DFT results

compound	symmetry	functional	conduction-band effective mass [mₑ]
CsRbK2OI2	I4mm	DFT (PBEsol)	0.33